| formula | case | theory | result |
|---|---|---|---|
| the product complex of the gas-phase protolysis PtF6 + PH3 → Pt(PH2)F5 + HF | triplet | ωB97X-D3(BJ) | distance between the H and F atoms that become bonded in the reaction 0.96 Å; Mayer bond order for the hydrogen–fluorine bond established in the course of the reaction 0.87 |
| gas-phase protolysis transition state [ReF6···HN(CH3)2]‡ leading to Re(N(CH3)2)F5 + HF | along the doublet reaction coordinate | ωB97X-D3(BJ) | H···F separation in the nascent bond 1.04 Å; Mayer bond order (MBO) of the H–F bond being formed 0.68 |